Computed values

Compound; Space group; System; Method; Remark; Result; measured
Co2YKO6; P4/mmm; -; PBEsol; -; "density of states within about 0.2 eV of the Fermi level 0.664 states/eV per atom; spin polarisation near the Fermi level -42.61 %; largest spin moment on one atom 1.343 μB"; -
PtSe; -; 2D form; LDA; -; density of states within about 0.2 eV of the Fermi level 0.620 states/eV per atom; -
ZrSi4C3Ge2; R3m; -; r2SCAN+rVV10; -; density of states within about 0.2 eV of the Fermi level 0.291 states/eV per atom; -
Mo3HfN4; C2/m; +3.6% uniaxial strain along [100], other dimensions held; PBEsol; -; "density of states within about 0.2 eV of the Fermi level 0.420 states/eV per atom; energy relative to the unstrained cell 28.90 meV/atom; uniaxial stress, positive in tension 23.71 GPa"; -
vanadium diboride; P6/mmm; on the lattice of TaB2; PBE; -; "density of states within about 0.2 eV of the Fermi level 0.625 states/eV per atom; mean Fermi velocity 3.626 10⁵ m/s; shear modulus (Hill average) 139.2 GPa; Young's modulus (Hill average) 313.0 GPa; elastic constant C11 434.9 GPa; elastic constant C12 38.74 GPa"; unstrained VB2 (P6/mmm): Young's modulus = 510 GPa
LiReSbBi; I4/mmm; -; PBE; -; "density of states within about 0.2 eV of the Fermi level 0.708 states/eV per atom; spin polarisation near the Fermi level 5.08 %; largest spin moment on one atom 0.146 μB"; -
Cu3PBi; P-6m2; -; revTPSS; -; density of states within about 0.2 eV of the Fermi level 0.498 states/eV per atom; -
Mn2Fe2PtNi3; Amm2; -0.5% uniaxial strain along [100]; PBEsol; -; "density of states within about 0.2 eV of the Fermi level 1.060 states/eV per atom; spin polarisation near the Fermi level -14.11 %; largest spin moment on one atom 3.018 μB; energy relative to the unstrained cell 0.371 meV/atom; uniaxial stress, positive in tension -0.815 GPa"; -
NbScPS2; R3m; -1.5% biaxial strain in the (0001) plane; r2SCAN; -; density of states within about 0.2 eV of the Fermi level 0.402 states/eV per atom; -
NiPtFe6; P4/mmm; -; PBEsol; -; "density of states within about 0.2 eV of the Fermi level 0.994 states/eV per atom; spin polarisation near the Fermi level -52.04 %; largest spin moment on one atom 2.682 μB"; -
rock-salt NbC; Fm-3m; -; PBE; -; "density of states within about 0.2 eV of the Fermi level 0.372 states/eV per atom; mean Fermi velocity 8.016 10⁵ m/s; shear modulus (Hill average) 209.5 GPa; Young's modulus (Hill average) 510.5 GPa; elastic constant C11 665.3 GPa; elastic constant C12 120.0 GPa"; shear modulus = 200 GPa (cubic, 293 K), Young's modulus = 580 GPa, C11 = 620 GPa (rock salt, single crystal), C12 = 200 GPa (rock salt, single crystal)
AuCu2Cl3; P-3m1; -; PBE; doubtful; density of states within about 0.2 eV of the Fermi level 0.195 states/eV per atom; -
SnPbBa2O6; P4/mmm; -1% biaxial strain in the (001) plane; LDA; doubtful; density of states within about 0.2 eV of the Fermi level 0.063 states/eV per atom; -
Ta2SrNaO6; Cmmm; -1% biaxial strain in the (001) plane; PBEsol; -; "density of states within about 0.2 eV of the Fermi level 0.169 states/eV per atom; energy relative to the unstrained cell 2.303 meV/atom; mean in-plane stress, positive in tension -3.053 GPa"; -
ZrTaNbSi6; P2; -; PBEsol; -; density of states within about 0.2 eV of the Fermi level 0.223 states/eV per atom; -
NbAl2; P6/mmm; on the lattice of Al2Mo; PBEsol; -; "density of states within about 0.2 eV of the Fermi level 0.518 states/eV per atom; mean Fermi velocity 4.950 10⁵ m/s"; -
Ti2ZrHfN4; Cm; +3% uniaxial strain along [010], other dimensions held; r2SCAN; -; density of states within about 0.2 eV of the Fermi level 0.407 states/eV per atom; -
InAuH4; Cmmm; at 4.5 GPa; PBEsol; -; density of states within about 0.2 eV of the Fermi level 0.123 states/eV per atom; -
ordered Hf1.5Zr0.5N; Amm2; -3% biaxial strain in the (001) plane; PBE+rVV10L; -; density of states within about 0.2 eV of the Fermi level 0.440 states/eV per atom; -
In6GeS; P-6m2; -; LDA; -; density of states within about 0.2 eV of the Fermi level 0.399 states/eV per atom; -
HfReS3Se; P3m1; +1.5% shear strain between [1-100] and [0001]; PBE+D3(BJ); -; "density of states within about 0.2 eV of the Fermi level 0.475 states/eV per atom; energy relative to the unstrained cell 0.146 meV/atom; shear stress 0.160 GPa"; -
beta-strontium disilicide; I4_1/amd; +1.5% biaxial strain in the (110) plane; PBE; -; "density of states within about 0.2 eV of the Fermi level 0.320 states/eV per atom; energy relative to the unstrained cell 4.126 meV/atom; mean in-plane stress, positive in tension 1.914 GPa"; -
L12 Ga3Sc; -; -; SCAN; -; "density of states within about 0.2 eV of the Fermi level 0.411 states/eV per atom; mean Fermi velocity 6.547 10⁵ m/s"; -
Ni2NBr; P3m1; at 15 GPa; revPBE; -; density of states within about 0.2 eV of the Fermi level 1.000 states/eV per atom; -